the reaction Al(iPr-amd)(C2H5)2* → Al(iPr-amd)(C2H5)* + C2H5* on Al/Co-terminated CoAl(110), iPr-amd: N,N'-diisopropylacetamidinate by harmonic transition-state theory on RPBE//rev-vdW-DF2 (remark: the saddle has no imaginary mode on a rigid slab) => log10 of the reverse rate coefficient in s⁻¹ per surface site at 300 °C, for unit coverages of the reacting species -3.8, log10 of the reactive uptake coefficient per gas-surface collision at T = 300 °C -25.3
decomposition of *CCHCHCHC to *CHCHCHC and *C on N-modified Rh(111) (N adatom coverage 4.0 nm⁻²), A = 1.01 nm² by harmonic transition-state theory on RPBE//rev-vdW-DF2 (remark: the layer rearranges into a higher form than its reference, and a lower one may exist) => log10 of the reverse rate coefficient in s⁻¹ per surface site at 300 °C, for unit coverages of the reacting species 6.3
HCN* → CH* + N* on the Al-terminated θ-CuAl2(001) surface by harmonic transition-state theory on rev-vdW-DF2 (remark: this method missed its lab check on barriers) => log10 of the reverse rate coefficient in s⁻¹ per surface site at 300 °C, for unit coverages of the reacting species -7.7, log10 of the reactive uptake coefficient per gas-surface collision at T = 300 °C 0.0
SiH3CH3(a) → SiH2CH3(a) + H(a) step on the C49-TiSi2(021) slab terminated by Si (bulk cell with a < c < b) by harmonic transition-state theory on RPBE//rev-vdW-DF2 (remark: DFT didn't follow the whole path) => log10 of the reverse rate coefficient in s⁻¹ per surface site at 300 °C, for unit coverages of the reacting species 2.6, log10 of the reactive uptake coefficient per gas-surface collision at T = 300 °C -7.9
reaction Mo((CH3)3CN)(N(CH3)2)* → Mo((CH3)3CN)* + N(CH3)2* on Mo(321) by harmonic transition-state theory on RPBE//rev-vdW-DF2 => log10 of the reverse rate coefficient in s⁻¹ per surface site at 300 °C, for unit coverages of the reacting species -1.6
the reaction SiIN(CH3)2* → SiN(CH3)2* + I* on Si-terminated TaSi2(10-12) by harmonic transition-state theory on RPBE//rev-vdW-DF2 (remark: the surface itself rearranges) => log10 of the reverse rate coefficient in s⁻¹ per surface site at 300 °C, for unit coverages of the reacting species 6.4
RuH2(PF3)4* dissociation to RuH2(PF3)3* + PF3* on RuAl(100)-Al by harmonic transition-state theory on optB88-vdW//rev-vdW-DF2 (remark: the same calculation in rev-vdW-DF2 missed its lab check on barriers; an adsorbate has partly split; only an estimate, as no saddle converged) => log10 of the reverse rate coefficient in s⁻¹ per surface site at 300 °C, for unit coverages of the reacting species -9.6
reaction IrF* → Ir* + F* on Ir(211) precovered with 7.3 CO per nm², A = 1.09 nm² by harmonic transition-state theory on optB88-vdW//rev-vdW-DF2 (remark: the same calculation in rev-vdW-DF2 missed its lab check on clean surfaces' barriers; the layer rearranges into a lower form than its reference; the layer has a lower arrangement that the search missed) => log10 of the reverse rate coefficient in s⁻¹ per surface site at 300 °C, for unit coverages of the reacting species 10.7
CCCCC* → CCCC* + C* on Al/Sc-terminated Al3Sc(111) by harmonic transition-state theory on rev-vdW-DF2 (remark: this method missed its lab check on barriers; an adsorbed atom has sunk below the surface) => log10 of the reverse rate coefficient in s⁻¹ per surface site at 300 °C, for unit coverages of the reacting species -0.5
the reaction Nb(CH3)2Cl* → Nb(CH3)Cl* + CH3* on Si-terminated NbSi2(10-12) by harmonic transition-state theory on RPBE//rev-vdW-DF2 => log10 of the reverse rate coefficient in s⁻¹ per surface site at 300 °C, for unit coverages of the reacting species 2.8
the reaction CH2ICO* + O* → CHICO* + OH* on Ru(0001) by harmonic transition-state theory on rev-vdW-DF2 (remark: this method missed its lab check on barriers; the barrier may be too low, as DFT didn't follow the whole path; a reactant or product has no intact minimum) => log10 of the reverse rate coefficient in s⁻¹ per surface site at 300 °C, for unit coverages of the reacting species -2.2
surface reaction NiCl2(ads) + SiCl3(ads) → NiCl(ads) + SiCl4(ads) on Ni/Si-terminated NiSi(111) by harmonic transition-state theory on rev-vdW-DF2 (remark: this method missed its lab check on barriers; further bonds break past the saddle) => log10 of the reverse rate coefficient in s⁻¹ per surface site at 300 °C, for unit coverages of the reacting species 13.1
reaction Ti(N(CH3)2)3(Cp)* → Ti(N(CH3)2)3* + (Cp)* on Al-terminated Al3Ti(110) by harmonic transition-state theory on RPBE//rev-vdW-DF2 (remark: the barrier may be too low, as DFT didn't follow the whole path; DFT didn't follow the whole path) => log10 of the reverse rate coefficient in s⁻¹ per surface site at 300 °C, for unit coverages of the reacting species -3.8, log10 of the reactive uptake coefficient per gas-surface collision at T = 300 °C -22.9
Ti(CH3)Cl* → TiCl* + CH3* on the Al-terminated γ-TiAl (110) surface by harmonic transition-state theory on RPBE//rev-vdW-DF2 => log10 of the reverse rate coefficient in s⁻¹ per surface site at 300 °C, for unit coverages of the reacting species 8.1
surface decomposition of WBr4* to WBr3* + Br* on the Si termination of tetragonal-phase WSi2(112) by harmonic transition-state theory on optB88-vdW//rev-vdW-DF2 (remark: the same calculation in rev-vdW-DF2 missed its lab check on barriers; the saddle has no imaginary mode on a rigid slab; the saddle is mainly another motion than the bond's breaking; further bonds break past the saddle) => log10 of the reverse rate coefficient in s⁻¹ per surface site at 300 °C, for unit coverages of the reacting species -5.1
surface reaction AlH(CH3)2Cl(ads) + Ir(CO)3(ads) → Al(CH3)2Cl(ads) + IrH(CO)3(ads) on Al/Ir-terminated IrAl(110) by harmonic transition-state theory on optB88-vdW//rev-vdW-DF2 (remark: the same calculation in rev-vdW-DF2 missed its lab check on barriers) => log10 of the reverse rate coefficient in s⁻¹ per surface site at 300 °C, for unit coverages of the reacting species 7.2
the reaction BO* → B* + O* on Si-terminated tetragonal MoSi2(112) by harmonic transition-state theory on RPBE//rev-vdW-DF2 (remark: the surface itself rearranges; an adsorbed atom has sunk below the surface; a lower path, on which other bonds change too, may exist) => log10 of the reverse rate coefficient in s⁻¹ per surface site at 300 °C, for unit coverages of the reacting species 0.9
the reaction SiI2* → SiI* + I* on Si-terminated TiSi(210) (axes b < c < a) by harmonic transition-state theory on r²SCAN+rVV10//rev-vdW-DF2 (remark: the same calculation in rev-vdW-DF2 missed its lab check on barriers) => log10 of the reverse rate coefficient in s⁻¹ per surface site at 300 °C, for unit coverages of the reacting species 12.3, log10 of the reactive uptake coefficient per gas-surface collision at T = 300 °C 0.0
scission of chemisorbed SiFI3 into adsorbed SiI3 and adsorbed F on CsCl-type RuSi(110) with Ru/Si termination by harmonic transition-state theory on RPBE//rev-vdW-DF2 (remark: only an estimate, as no saddle converged; further bonds break past the saddle) => log10 of the reverse rate coefficient in s⁻¹ per surface site at 300 °C, for unit coverages of the reacting species -2.9, log10 of the reactive uptake coefficient per gas-surface collision at T = 300 °C -14.7
bond cleavage step SiCl3N(C(CH3)(NCH3))(CH3)* → SiCl2N(C(CH3)(NCH3))(CH3)* + Cl* on the Si termination of IrSi(011) in the b < a < c setting by harmonic transition-state theory on rev-vdW-DF2 (remark: this method missed its lab check on barriers; DFT didn't follow the whole path) => log10 of the reverse rate coefficient in s⁻¹ per surface site at 300 °C, for unit coverages of the reacting species -9.2, log10 of the reactive uptake coefficient per gas-surface collision at T = 300 °C 0.0
the reaction Al(CH3)3Cl* → Al(CH3)2Cl* + CH3* on W(110) by harmonic transition-state theory on rev-vdW-DF2 (remark: this method missed its lab check on barriers; the barrier may be far too high, as the path may not begin at the reactant's lowest pose; the path may not begin at the reactant's pose) => log10 of the reverse rate coefficient in s⁻¹ per surface site at 300 °C, for unit coverages of the reacting species -2.2
elementary step AlH2Cl* → AlHCl* + H* at the Al/Rh-terminated (110) surface of RhAl by harmonic transition-state theory on r²SCAN+rVV10//rev-vdW-DF2 (remark: the same calculation in rev-vdW-DF2 missed its lab check on barriers; a bond is so stretched that an adsorbate may be little more than its pieces; an earlier saddle may be higher) => log10 of the reverse rate coefficient in s⁻¹ per surface site at 300 °C, for unit coverages of the reacting species 11.9
the reaction SiHCH3* → SiCH3* + H* on Ni(111) by harmonic transition-state theory on r²SCAN+rVV10//rev-vdW-DF2 (remark: the same calculation in rev-vdW-DF2 missed its lab check on barriers; a stray imaginary mode, so a lower structure may lie near; no saddle was found on the path) => log10 of the reverse rate coefficient in s⁻¹ per surface site at 300 °C, for unit coverages of the reacting species 10.5
reaction Mo((CH3)3CNH)((CH3)3CN)(NH)* + H* → Mo((CH3)3CN)(NH)* + (CH3)3CNH2* on Mo/N-terminated β-Mo2N(001) by harmonic transition-state theory on RPBE//rev-vdW-DF2 (remark: the program warned about an electronic state) => log10 of the reverse rate coefficient in s⁻¹ per surface site at 300 °C, for unit coverages of the reacting species -2.7